When substitutional Hf on the Al site neighboring substitutional La on the Al site in alpha-Al2O3 (charge 0, spin 1/2, about C3 symmetry, nucleus: Al with 6 O at 1.82 to 1.99 Å, 2.89 Å from the atom with the most spin, mean of 3 alike) is calculated with r2SCAN on HSE06 geometries, the ²⁷Al quadrupolar coupling constant is 4.03 MHz and the Voronoi atomic spin population ρ is 0.002 electrons.
When Si on Ga's site with added H near the interface of amorphous SiO2 on β-Ga2O3(-201) (β-Ga2O3, d = 2.5 Å from interface 1) is calculated with r2SCAN (remark: one site in one model; its depth differs with its charge; not checked against measurements), the binding energy (positive if bound) relative to a free H atom (Fermi level at the VBM of β-Ga2O3) is 4.75 eV, the binding energy (positive if bound) relative to a free H atom (Fermi level at mid-gap of β-Ga2O3) is 3.24 eV and the binding energy (positive if bound) relative to a free H atom (Fermi level at the CBM of β-Ga2O3) is 1.73 eV.
When O_i near the a-Al2O3/1L-MoS2 interface (0.4 Å into the monolayer MoS2 from interface 1, bonded to 1 S at charge 0, bonded to 2 Al + 1 H at charge -2) is calculated with HSE06+D3(BJ) (remark: one site in one model; a metastable level; the defect moves or rebonds away from this site; its depth differs with its charge; this method missed its lab check), the Fermi level at the -1/-2 charge-state crossover, relative to the monolayer MoS2 VBM is 1.37 eV, the (-1/-2) CTL below the CBM of monolayer MoS2 is 0.75 eV, the (-1/-2) charge transition level above the VBM of amorphous Al2O3 is 1.90 eV and the trap level (-1/-2) below E_C of a-Al2O3 is 3.53 eV.
We ran r2SCAN ΔSCF on r2SCAN+rVV10 geometries on a Cl atom (in ClH2Si; bonded to Si) of reacted SiH2Cl2 (split into ClH2Si (on As) and Cl (on Ga)) on bare In0.5Ga0.5As(110) surface (surface coverage 0.69 nm⁻²) (remark: not checked against measurements; the alloy is an ordered stand-in; other products may be lower) and found that its Cl 2p3/2 core-electron binding energy shift (ΔCEBE) relative to Cl bound to Si in an isolated SiH2Cl2 molecule is -1.58 eV, its ΔBE_initial(Cl 2p3/2) vs. Cl bonded to Si in SiH2Cl2(g) is 0.60 eV and its Cl 2p3/2 BE shift due to final-state effects, referenced to Cl bound to Si in SiH2Cl2 vapor is -2.18 eV.